Calculated properties

missing O atom near the interface of an Al₂SiO₅ film on GaN(0001), 3.0 Å into the amorphous Al2SiO5 from interface 1, the Ga face, (0001), of GaN against Al2SiO5, total charge 0, reaction: the O vacancy + H2 → 2 H on its cations | r²SCAN+rVV10 + transition-state theory with a kT/h prefactor (remark: one path at one site in one model; may include a change elsewhere in the stack; not checked against measurements) | log10 of the zero-point-corrected forward rate per second (at 125 °C) 2.4 | log10 of the zero-point-corrected forward rate per second (at 400 °C) 6.9 | log10 of the zero-point-corrected reverse rate per second (at 125 °C) -3.3 | log10 of the zero-point-corrected reverse rate per second (at 400 °C) 3.6